Crystal	Symmetry	Method	Remark	Mixing energy relative to CaPb2SnTe4 and CaPb2SnS4 in the P2/m structure [meV per atom]
monoclinic SnPb2CaTe2S2	P2/m	mBEEF	doubtful: the cell and its end members may not have kept one structure	65.37